Crystal; Symmetry; System; Theory; Remark; Result
bixbyite In2O3; No. 206; Hf-for-In substitution paired with the O self-interstitial, global-minimum configuration found for each charge state; HSE06; "the pair may not be bound; the supercell may bias an open shell's anisotropy; not checked against measurements"; "change in formation energy at a hydrostatic volume change of -1.5% (charge +2, Fermi level at the valence band top) 159 meV; change in formation energy at a hydrostatic volume change of +1.5% (charge +2, Fermi level at the valence band top) -155 meV; change in formation energy at -2% biaxial strain in the (001) plane in the most favourable orientation (charge +2, Fermi level at the valence band top) 215 meV; change in formation energy at +2% biaxial strain in the (001) plane in the most favourable orientation (charge +2, Fermi level at the valence band top) -193 meV; change in formation energy at -1% strain under uniaxial stress along [110] in the most favourable orientation (charge +2, Fermi level at the valence band top) 24 meV; change in formation energy at +1% strain under uniaxial stress along [110] in the most favourable orientation (charge +2, Fermi level at the valence band top) -62 meV"
Ni3Si; No. 221; Au-for-Ni substitution; optB86b-vdW on r2SCAN geometries; not checked against measurements; solution energy (against bulk Au and bulk Ni) 1.35 eV